First-principles data

When Sn substituting for In in TiAl3-type InPd3 (1 in 8) is calculated with r²SCAN (remark: doubtful: the average over energy may be far from the value at the Fermi level itself, and can even change the other way), the DOS within ~0.4 eV of EF is 0.446 states/eV per atom.
When a freestanding sheet of ordered W0.75Mo0.25S1.75Se0.25 (space group Pm) (2 layers) is calculated with r2SCAN+rVV10, the calculated Eg (direct) is 1.587 eV.
When Ba2SrCaO4 (space group P4/mmm) is calculated with SevenNet-0 (machine-learned potential), the shear modulus (VRH average) is 37.55 GPa, the isotropic Young's modulus in the Voigt–Reuss–Hill (VRH) scheme is 96.63 GPa, the highest phonon frequency at q = 0 for the cell used in the calculation is 282.1 cm⁻¹, the Poisson's ratio (Hill) is 0.287, the longitudinal acoustic velocity (polycrystalline average) is 5.010 km/s and the transverse sound velocity vt of the polycrystalline aggregate is 2.739 km/s.
We ran r²SCAN on Fe substituting for Cd in hexagonal cadmium telluride (1 in 18) and found that its total spin magnetic moment of the cell is 4 μ_B and its largest single-site spin moment (m_max) is 3.466 μ_B.